Calculated properties

Task: estimate the PBE result for SiSeI2 (C2/m) (remark: doubtful: it includes the strain energy of another functional's geometry).
Answer: formation energy -0.02 eV per atom

Q: What does LDA give for lanthanum yttrium oxide (P3m1)?
A: The theoretical bandgap energy is 3.95 eV.

Task: estimate the LDA result for In4Ga2Sb3As3 (Cm).
Answer: V/N 28.6 Å3/atom

Q: What does revTPSS give for Ge2ZrSnO6 (R3m)?
A: The m_e* is 0.69 m_0.

Task: estimate the revTPSS result for Ge5C3 (P3m1) (4 GPa).
Answer: near-Fermi-level density of states (DOS, window half-width ≈ 0.2 eV) 0.311 states/eV per atom

Task: estimate the PBE result for GeSi2O6 (C222) ([100] axis strained uniaxially by +0.5%).
Answer: theoretical lowest direct band-gap energy E_dir 4.831 eV

Q: What does LDA (VWN) give for CsCl-type nickel monoaluminide?
A: The near-Fermi-level density of states (DOS, window half-width ≈ 0.2 eV) is 0.406 states/eV per atom.

Q: What does PBE+D3(BJ) give for K2CaH2Br2 (P4/mmm) (remark: without LO-TO splitting)?
A: The highest Γ-point phonon frequency is 1107 cm^-1.